1. Sc6HfZr3 [P21/m]: DFT (r2SCAN) magnetic moment on the hafnium atom 0.13 μB
2. F8FeLiNa4 [No. 65]: r2SCAN+U magnetic moment on the iron atom 4.08 μB
3. F8Hg2Pu [No. 5]: DFT (r2SCAN) magnetic moment on the plutonium atom 3.50 μB
4. Fe2IrPt8 [No. 12]: DFT (r2SCAN) magnetic moment on the iron atom 3.47 μB, magnetic moment on the iridium atom 0.32 μB
5. Co2IrRuTa2Zn2 [No. 115]: DFT (r2SCAN) magnetic moment on the ruthenium atom -0.20 μB, magnetic moment on the iridium atom 0.13 μB
6. CaNiPuS3 [Cmcm]: DFT (r2SCAN) magnetic moment on the nickel atom -0.69 μB, magnetic moment on the plutonium atom 4.49 μB
7. B2Fe2La3N3 [No. 139]: DFT (r2SCAN) magnetic moment on the iron atom 2.09 μB, magnetic moment on the boron atom -0.06 μB
8. O4UYb [No. 166]: r2SCAN+U magnetic moment on the ytterbium atom 0.78 μB, magnetic moment on the uranium atom -0.77 μB